Formula  Symmetry  Case  Method  Remark  Result
Ca3NiGa3  P-1  Fe substituting for Ni, 1 in 4  DFT (PBEsol)  -  average DOS within approximately ±0.4 eV of the Fermi level 0.697 states/eV per atom; degree of spin polarisation around E_F -4.65 %; total spin moment m_s of the cell 1.185 μ_B; largest on-site spin moment 1.683 μ_B
CaAu4Cd2  I4/mmm  (100) surface, 10.6 Å film  r2SCAN meta-GGA  -  average distance from each atom to its closest neighbor 2.800 Å; film thickness (nucleus to nucleus) 9.664 Å; minimum interatomic distance 2.684 Å
Sr4Zr4O11  P1  Y substituting for Zr (site 4 of 4), 1 in 8  BLYP  doubtful: it includes the strain energy of another functional's geometry  substitutional energy -0.56 eV
Ti2InS  R3m  B substituting for S, 1 in 7  HSEsol  -  average DOS within approximately ±0.4 eV of the Fermi level 0.474 states/eV per atom
ordered Ga0.5Al0.5As  P-3m1  -  r2SCAN meta-GGA  -  V/N 18.7 Å³/atom
LaRuSn3  I4mm  Sb substituting for Sn (6-fold site), 1 in 15  OFR2  -  average DOS within approximately ±0.4 eV of the Fermi level 0.441 states/eV per atom
InAl3N2P2 (11-20) surface  P3m1  7.0 Å film  HSEsol  -  calculated minimum direct band gap 1.625 eV
RbKMgSnTe4  I222  -  DFT-LDA  -  hole conductivity effective mass (directional harmonic mean) 0.604 m_e; mixing enthalpy with respect to I-42m K2MgSnTe4 and I-42m Rb2MgSnTe4 2.343 meV per atom
LuAl3C3  P6_3/mmc  neutral Al vacancy defect (3-fold site), 56-atom cell  DFT (PBEsol)  doubtful: the moment doesn't fit the electron count, so bands are partly filled on this k-mesh  total spin moment m_s of the cell 1.863 μ_B; largest on-site spin moment 0.334 μ_B
AgCuF6 (11-20) surface  R-3  7.9 Å film  HISS  -  E_vac − E_VBM 11.12 eV
Sr2RhPtN  P4/mmm  C substituting for N, 1 in 6  HISS  -  average DOS within approximately ±0.4 eV of the Fermi level 0.233 states/eV per atom
Ti3VC2N2  Cm  -  MACE-MPA-0 (machine-learned potential)  -  V/N 9.6 Å³/atom
AuSnBi (110) surface  F-43m  12.1 Å film  DFT (PBEsol)  -  E_surf 0.53 J/m2
beta-OsP4  P-1  (001) surface, 18.7 Å film  r2SCAN meta-GGA  -  E_surf 1.76 J/m2
ordered ZnSe0.4Te0.6 (100) surface  Imm2  4.2 Å film  HSE06 hybrid DFT  -  calculated minimum direct band gap 3.309 eV
Ba2AgSi (11-20) surface  R3m  4.6 Å film  HSEsol  doubtful  average DOS within approximately ±0.2 eV of the Fermi level 0.545 states/eV per atom
CaTlTeI  R3m  freestanding sheet, 2 layers  r2SCAN+rVV10  -  calculated band-gap energy 0.94 eV
CoAgAl2 (100) surface  I-4m2  5.5 Å film  r2SCAN meta-GGA  -  average DOS within approximately ±0.2 eV of the Fermi level 0.652 states/eV per atom
niobium gallium carbide MAX phase  -  -  rev-vdW-DF2  -  average DOS within approximately ±0.4 eV of the Fermi level 0.408 states/eV per atom
Be2SSe  I-42d  Br substituting for S, 1 in 8  HSE06 hybrid DFT  doubtful: it includes the strain energy of another functional's geometry  substitutional energy 3.14 eV
NbSi3C4  Pm  N substituting for C (site 1 of 8), 1 in 16  mBEEF  doubtful: it includes the strain energy of another functional's geometry  substitutional energy -1.59 eV
Ni3Ga7  Im-3m  neutral Ga vacancy defect (7-fold site), 40-atom cell  r2SCAN meta-GGA  -  average outward breathing displacement of the defect's nearest neighbours -0.063 Å; largest atomic shift in the host crystal 0.300 Å
CaNbO4  P-1  (110) surface, 11.2 Å film  DFT (PBEsol)  -  E_vac − E_VBM 5.94 eV
Ag3PS4  Pmn21  Cr substituting for P, 1 in 4  BEEF-vdW  -  total spin moment m_s of the cell 0.999 μ_B; largest on-site spin moment 1.170 μ_B